Simulation summary

Within HSE06-D3(BJ)//r2SCAN+rVV10, the etch step *Ga + *NH2 + HF(g) → *Ga-F + NH3(g) (HF turning NH2 into NH3) on (10-10)-oriented GaN with one Ga–NH2 bond per surface Ga and one N–H bond per surface N (0.99 nm² cell) is found to have a computed gap of the thin slab with its surface states (before the step) of 3.57 eV, a highest occupied level of the slab (before the step, relative to vacuum) of -5.74 eV, a lowest unoccupied level of the slab (before the step, relative to vacuum) of -2.17 eV, a computed gap of the thin slab with its surface states (after the step, with any gaseous product gone) of 3.57 eV, a highest occupied level of the slab (after the step, with any gaseous product gone, relative to vacuum) of -6.05 eV and a lowest unoccupied level of the slab (after the step, with any gaseous product gone, relative to vacuum) of -2.48 eV.

A Zn atom (bonded to 5 O at 1.96 to 2.21 Å) in a-In–Ga–Zn–O with cation ratio In:Ga:Zn = 3:1:2 (defect-free, quenched sample 6) was studied in r2SCAN with semicore states (remark: such values missed their lab check; a learned potential made the glass), where its quadrupole coupling C_Q of ⁶⁷Zn equals -19.3 MHz.

Within HSE06 hybrid DFT, a regular Ga-O bond near the interface of amorphous HfO2 on amorphous InGaZnO4 (1.4 Å into the amorphous InGaZnO4 from interface 1, total charge 0, reaction: among the atoms of Ga-O + HF, a step that breaks Ga-O, In-O, In-O, In-O, In-F, In-O, In-O, Zn-O, Zn-O, O-Hf, O-Hf and Hf-O and forms Ga-F, Ga-O, Ga-O, Ga-O, In-O, In-O, In-O, In-O, Zn-O, O-Hf, Hf-O, Hf-O and Hf-H) (remark: one path at one site in one model; may include a change elsewhere in the stack; not checked against measurements) is found to have an energy of the initial state relative to the neutral site alone and HF in the gas of -0.80 eV and an energy of the final state relative to the neutral site alone and HF in the gas of 0.33 eV.

Within RPBE on rescaled rev-vdW-DF2 geometries, S in place of one Si atom in the top plane of the Si-terminated MnP-type RhSi(011) surface (axes b < a < c) (remark: the same calculation in rev-vdW-DF2 missed its lab check on pure metals; reference state: run without spin, though it may be magnetic) is found to have a segregation energy (from the like site 4.2 Å deep, negative if this site is favored) of -1.42 eV.